Calculated properties

Crystal, Space group, System, Method, Remark, Result
Si-O bond-breaking step for hydridosilsesquioxane (cluster model SiH₂(OSiH₃)-OSiH₃) reacting with F⁻ in water, -, "3 additional explicit H₂O, etchant at 1 mol L⁻¹, associative reaction path", DLPNO-CCSD(T)/CBS//B3LYP-D4 plus ωB97M-V/SMD solvation, "this method missed its lab check; no saddle was found, so a constrained structure stands in for it", "first transition-state free energy referenced to the reactants at infinite separation (silicon–fluorine bond formation, 25 °C) 53.4 kJ mol⁻¹; free energy of the second transition state (Si–O bond breaking) relative to the isolated reactants at 25 °C 71.0 kJ mol⁻¹"
aminated m-HfO₂(001) with 3.8 bridging NH₂/nm² and 3.8 bridging OH/nm², -, "surface Hf atom (bonded to 6 O; 1.7 Å below the adsorbate-free surface's top heavy atom) beside adsorbed atomic O, areal coverage of 0.95 per square nanometer", r²SCAN ΔSCF on r²SCAN+rVV10 geometries, "its lab check passed, but had no case like this; the surface is metastable, as it has a lower form; its calibration, in a metal, may not carry over; at best metastable, as a reacted form is lower; a bond of the surface opens; less sure for a transition metal in a compound", "E_B(Hf 4f7/2) (adsorbate-free surface E_vac = 0, calibrated to one experimental line) 20.89 eV"
gaseous IrOBr2, -, name: dibromooxoiridium, G0W0@ωB97X-D3(BJ)//ωB97X-D3(BJ), not checked against measurements, "E_B of occupied level 19 (numbered from the HOMO, degenerate levels grouped) 29.8 eV; E_B of occupied level 20 (numbered from the HOMO, degenerate levels grouped) 30.7 eV"
reaction Pt(CH3)3(Cp)* + O* → Pt(CH2)(CH3)2(Cp)* + OH* on Pt(111), -, -, harmonic transition-state theory on rev-vdW-DF2, "this method missed its lab check on barriers; an adsorbate's ring lies on the surface, and has nearly left its metal", log10 of the backward rate constant in site⁻¹ s⁻¹ at 300 °C and unit coverages -10.6
"clean In₂O₃(111) (bixbyite, space group Ia-3)", -, "Ta atom (in Cl4Ta; bonded to 4 Cl, and to 2 O of the surface) of reacted TaCl5 (split into Cl4Ta (on In and O) and Cl (on In)), areal coverage of 0.56 per square nanometer", HSE06 ΔSCF on r²SCAN+rVV10 geometries, "its lab check passed, but had no case like this; its calibration, in a metal, may not carry over; other products may be lower; less sure for a transition metal in a compound", "E_B(Ta 4f7/2) (adsorbate-free surface E_vac = 0, calibrated to one experimental line) 31.45 eV"
Co(tmeda)Cl₂ + OH → Co(CH₃N(CH₂)CH₂CH₂N(CH₃)CH₃)Cl₂ + H₂O in the gas phase, -, tmeda: tetramethylethylenediamine, ωB97M-V//ωB97X-D3(BJ), this method missed its lab check on transition metals' reaction enthalpies; spin-contaminated, ΔH of reaction at 298 K -124.8 kJ mol⁻¹; reaction free energy ΔG at 100 °C and 1 bar -124.5 kJ mol⁻¹; reaction free energy ΔG at 200 °C and 1 bar -124.5 kJ mol⁻¹; reaction free energy ΔG at 300 °C and 1 bar -124.6 kJ mol⁻¹; reaction free energy ΔG at 400 °C and 1 bar -124.7 kJ mol⁻¹
CoH(PF₃)₄(ad) → Co(PF₃)₄(ad) + H(ad) on Co/Si-terminated CoSi(100) precovered with 20.5 × 10¹⁴ Co atoms/cm², -, simulation cell of 1.56 nm² in the surface plane, RPBE//rev-vdW-DF2, -, "transition-state level on the energy profile, with the gas-phase reactant as zero 1.14 eV"
"hydroxylated β-Ga₂O₃(010) (5.8 terminal OH/nm², 5.8 bridging OH/nm²)", -, "surface O atom (bonded to 2 H; accepting an H bond from O, donating an H bond to F; 0.2 Å below the adsorbate-free surface's top heavy atom) beside reacted HF (split into F (on Ga) and H2O (with OH from the slab, with no bond to the surface)), areal coverage of 0.73 per square nanometer", HSE06 ΔSCF on r²SCAN+rVV10 geometries, "its lab check passed, but had no case like this; other products may be lower", "E_B(O 1s) (adsorbate-free surface E_vac = 0, calibrated to one experimental line) 539.04 eV; ΔBE(O 1s) vs. the substrate peak 3.29 eV"
monoclinic ZrO2, P21/c, "Ga on Zr's site next to a vacancy of O, charge 0, spin 1/2, on the O site with 3 Zr at a mean 2.09 Å, about C1 symmetry, nucleus: Ga with 5 O at 1.91 to 2.10 Å, part of the defect, 4.29 Å from the atom with the most spin", DD-PBE0 on HSE06 geometries, this charge is never the stable one, C_Q(⁶⁹Ga) 28.6 MHz; spin density integrated over the atom's Voronoi cell 0.108 electrons
SiI₂N(C(CH₃)(NCH₃))(CH₃)* → SiIN(C(CH₃)(NCH₃))(CH₃)* + I* on the Co/Si-terminated CoSi₂(110) surface, -, -, harmonic transition-state theory on optB88-vdW//rev-vdW-DF2, the same calculation in rev-vdW-DF2 missed its lab check on barriers, log₁₀ of the forward rate constant k_f (s⁻¹) at 200 °C 9.4; log₁₀ of the forward rate constant k_f (s⁻¹) at 300 °C 10.0; log₁₀ of the forward rate constant k_f (s⁻¹) at 400 °C 10.3; log10 of the backward rate constant in site⁻¹ s⁻¹ at 300 °C and unit coverages 9.0
MoO₂Br₂(g) + CH₃C(O)OH(g) → MoO₂(CH₃C(O)O)Br(g) + HBr(g), -, -, ωB97X-D3(BJ), -, "R_Mo–Br (reacting bond in reactant 1) 2.38 Å; BO_Mayer(Mo–Br) of the reacting bond in reactant 1 1.03; Hirshfeld stockholder charge of the first reactant's molybdenum atom 0.83 e; H–O bond length (reacting bond, second reactant) 0.97 Å; Mayer bond order of the second reactant's reacting hydrogen–oxygen bond 0.95"
oxygen vacancy with an added nitrogen atom near the interface of HfO₂ deposited on GaN(0001), -, depth 0.8 Å in a-HfO₂ from interface 1 with the Ga face (0001) of GaN, hybrid DFT (HSE06), one site in one model; this method missed its lab check, "isotropic part of the 14N hyperfine tensor at the atom with the largest spin, charge state +3 15.9 MHz"
H-terminated Si(100)-(2×1) (one H per dimer atom), -, "band of the C-C stretch of CH bonded to two C and Ru (mixed with the bend of CH bonded to two C and Ru; the 3rd highest in wavenumber of 3 such; 2 modes per cell) at the reacting site after the step Si-H* + Ru(EtCp)(dmpd) → Si-Ru(EtCp)* + Hdmpd (dmpd = 2,4-dimethylpentadienyl), lateral cell size 1.2 nm²", DFT (PBEsol), "not checked against measurements; the product may have lower forms; rough, from few k-points", "absolute IR intensity A per cell (E ∥ surface, both directions summed) 20 km/mol"
2H-WSe₂ (P63/mmc) doped on the Se site to Te/(Te + Se) = 6.25% (2.0×10²¹ cm⁻³), -, "neutral dopants periodically arranged in the layered bulk, cell fixed to the undoped r2SCAN+rVV10 one, spin-orbit interaction omitted", TASK on r²SCAN+rVV10 geometries, not checked against measurements, doping-induced energy shift of the bottom level of the split CB edge manifold -0.049 eV; CB-edge spectral weight in the lowest split level 83 %; doping-induced shift of the second-lowest level of the split conduction band edge 0.028 eV; spectral weight of the second-lowest level formed by splitting of the conduction band edge E_c 14 %
O-deficient site (V_O) with added N close to the a-Al₂O₃/a-InGaZnO₄ interface, -, 6.6 Å from interface 2 on the amorphous InGaZnO₄ side, DFT (r2SCAN), one site in one model; a metastable level in HSE06; the glass itself may hold the carrier; includes a wider rearrangement of the stack; its depth differs with its charge; the same calculation in HSE06 missed its lab check, "E(+1/0) − E_V, with E_V of amorphous InGaZnO₄ 0.74 eV"
Y substituting for Ga at the 180° domain wall on (112̄0) in wurtzite GaN, -, "inversion domain boundary of armchair type, q = 0, areal defect density 1/(114 Å²)", HSE06 on r²SCAN+rVV10 geometries, not checked against measurements, "defect–wall interaction energy, with attraction counted as positive 0.108 eV; abs(ΔE) between the two domains 0.000 eV"